DFT results

At the r²SCAN level, ZnGa4ON4 in R3m shows an E_form of -0.8 eV per atom. According to r2SCAN+rVV10, Ga5P3Se3 in No. 26 has an E_form of -0.6 eV per atom. According to r2SCAN+D4, Mo6P5Te2 in R3m has an E_form of -0.6 eV per atom. At the HSE06+D3 level, Mo2CCl2 in P-3m1 shows an E_form of -0.5 eV per atom. According to r²SCAN, PdCuO2 in No. 47 has an E_form of -0.7 eV per atom. According to r2SCAN+D4, GaVSi in No. 63 has an E_form of -0.3 eV per atom. At the r2SCAN+U level, Fe3Be4Zn5Si6O24 in No. 1 shows an E_form of -2.5 eV per atom. According to r2SCAN+U, BeFeSiO4 in R-3 has an E_form of -2.6 eV per atom. At the r2SCAN+U level, Ni2V2O7 in C2/m shows an E_form of -1.9 eV per atom. At the r²SCAN level, Co3Fe in No. 221 shows an E_form of 0.0 eV per atom. According to r²SCAN, Pb2In4Hg2Mn in No. 10 has an E_form of 0.0 eV per atom. At the r2SCAN+rVV10 level, CsRb4Li4Mg6H7F14 in Cmmm shows an E_form of -2.4 eV per atom.